DFT results

formula  symmetry  functional  remark  m_e* [m_0]
Na3Ba2CaP2As  Amm2  r2SCAN  -  0.43
LaAsO3  R3m  r²SCAN+D3(BJ)-ATM  -  1.03
Bi2AlGaO6  Cm  LDA  -  0.36
CuInSiS4  I-4  r2SCAN  -  0.29
Cs3Rb5Te4  Pm  SCAN+rVV10  -  0.28
MnCr2S4  P-1  r2SCAN  doubtful  0.88
MgLuNO  Pmma  r²SCAN+D3(BJ)-ATM  -  0.31
NaLiBe2P2  P-3m1  PBEsol  -  0.40
In2Ga2AsP2Sb  P2  sX-LDA  -  0.05
BaSrInAsO6  F-43m  r2SCAN  -  0.19
Sr2MgSe3  Immm  LAK  doubtful  0.42
InGaAl2P4  R3m  PBEsol  -  0.34